Simulation summary

crystal  space group  method  result
Sn2AlBa2F11  P32  r²SCAN  energy above hull (E_hull) 57 meV/atom; atomization energy per atom 4.92 eV atom⁻¹; crystallographic density Dx 4.59 g/cm^3; energy of formation including the spin-orbit interaction -3.424 eV atom⁻¹
Ag5Ba  P6/mmm  r²SCAN  ε1 at 633 nm -11; imaginary part of the dielectric constant at a wavelength of 633 nm 8.2
Sc2La  P-3m1  r²SCAN  magnetic moment per atom 0.23 μ_B/atom
Ni6FeW2  C2/m  r²SCAN  occupation n_5d per W atom 5.1; W 5d-band center vs. EF (occupied states) -3.60 eV; occupation n_3d per Fe atom 6.8; Fe 3d-band center vs. EF (occupied states) -2.77 eV; occupation n_3d per Ni atom 8.8; Ni 3d-band center vs. EF (occupied states) -2.28 eV